With GGA-PBEsol, we obtain for O3PbV (P2_1/m, #11) (no spin) an energy relative to the ferromagnetically initialized configuration of 144.7 meV per V atom.

With DFT-LDA, we obtain for WVS2Te2 (P-6m2) (no spin) (remark: doubtful: it includes the strain energy of another functional's geometry) an energy relative to the ferromagnetically initialized configuration of -12.19 meV per V atom.

Calculations on V3Nb3Ge2Si (P-62m) (no spin) with AM05 (remark: doubtful: it includes the strain energy of another functional's geometry) yield an energy relative to the ferromagnetically initialized configuration of -8.71 meV per V atom.

With DFT-LDA, we obtain for O6V2W (C2, #5) (no spin) (remark: doubtful: it includes the strain energy of another functional's geometry) an energy relative to the ferromagnetically initialized configuration of -92.94 meV per V atom.

Calculations on HfVSe4 (P21/m) (spins alternating (010) planes) with r2SCAN+D3(BJ) (remark: doubtful: it includes the strain energy of another functional's geometry) yield an energy relative to the ferromagnetically initialized configuration of 151.6 meV per V atom.

Calculations on Al3VZr2 (R-3m, #166) (spins alternating (0001) planes) with r2SCAN+SOC (remark: doubtful: it includes the strain energy of another functional's geometry) yield an energy relative to the ferromagnetically initialized configuration of -340.8 meV per V atom.

Calculations on Br6Cs2KV (Fm-3m, #225) (spins alternating (001) planes) with r²SCAN (remark: doubtful) yield an energy relative to the ferromagnetically initialized configuration of 15.58 meV per V atom.

With MS-PBEl, we obtain for SSe7V4 (P3m1, #156) (no spin) (remark: doubtful: it includes the strain energy of another functional's geometry) an energy relative to the ferromagnetically initialized configuration of 123.3 meV per V atom.